Computed values

Q: What does r2SCAN give for Mn6S4SeTe [Cm] (on the lattice of Cd6S4SeTe)?
A: The maximum local spin moment is 4.619 μB.

Task: estimate the AM05 result for triclinic Ti$_2$Hg$_3$Rb$_2$S$_8$ [P$\bar{1}$].
Answer: calculated VBM–CBM gap 1.79 eV

Q: What does HSE06 give for trigonal Hg$_2$BeMgTe$_4$ [P3m1]?
A: The volume per atom is 31.7 Å³ per atom.

Task: estimate the r2SCAN+D3(BJ)-ATM result for 4H-germanium carbide (-3% [0001] uniaxial strain) (remark: without LO-TO splitting).
Answer: highest phonon wavenumber at q = 0 (without LO–TO splitting) 835 cm^-1

Q: What does r2SCAN give for hexagonal CrZr$_6$Sb$_2$ [P$\bar{6}$2m] (-1.5% [1$\bar{1}$00] uniaxial strain, lateral dimensions fixed)?
A: The mean nearest-neighbour distance is 2.821 Å, the minimum first-shell coordination distance d$_{min}$ of Cr is 2.592 Å and the longest Cr–neighbour distance in the first coordination sphere is 2.629 Å.

Task: estimate the EV93 result for tetragonal MoLa$_2$O$_6$ [I$\bar{4}$2m] (at 12 gigapascals).
Answer: median of the energy distribution of optical transitions 8.070 eV

Task: estimate the PET-OMat-S (machine-learned potential) result for trigonal GaAlCu$_3$NiHf$_2$ [P3m1] ((0001) plane strained biaxially by +0.75%).
Answer: E(ε) − E(0) 1.345 meV/atom and average in-plane normal stress (+ tensile, − compressive) 1.909 GPa

Task: estimate the r2SCAN+rVV10 result for tetragonal ordered MnS$_{0.5}$Te$_{0.5}$ [I$\bar{4}$2d] (remark: not the ground state).
Answer: volume per atom 26.6 Å³ per atom

Q: What does HLE16 give for tetragonal K2HgTiSe4 [I-42m, no. 121] (remark: doubtful)?
A: The electron effective mass is 2.43 m₀.

Q: What does MS-B86bl give for Ti3SiO [Cmcm]?
A: The N(E) within ~0.2 eV of E$_F$ is 0.403 states/eV per atom.

Q: What does PBEsol give for AgHg2InS4 [Cm]?
A: The reflectance at 589 nm is 27.15 %, the refractive index n (λ = 589 nm) is 3.046, the k at 589 nm is 0.596, the refractive index n (λ = 193 nm) is 2.138 and the k at 193 nm is 1.678.

Task: estimate the LDA result for alpha-divanadium pentoxide (strained +3% in shear between [001] and [010]).
Answer: hole conductivity effective mass (directional harmonic mean) 2.450 m₀

Task: estimate the r2SCAN result for monoclinic ordered Sr$_{0.25}$Ca$_{0.75}$O$_3$ [C2].
Answer: electron effective mass 1.52 m₀

Q: What does HISS give for monoclinic Cu$_9$Ag$_2$AlNi$_3$ [Cm]?
A: The N(E) within ~0.4 eV of E$_F$ is 0.220 states/eV per atom, the spin polarization near the Fermi level is -4.54 % and the maximum local spin moment is 0.966 μB.

Q: What does PET-OMat-S (machine-learned potential) give for rhombohedral In$_4$CdP$_4$S [R3m]?
A: The wavenumber of the lowest-lying optical phonon at the Brillouin zone centre (negative if imaginary) is 36.39 cm^-1.

Task: estimate the HSE06 result for TiTaGe2Si2 [F222].
Answer: calculated VBM–CBM gap 0.00 eV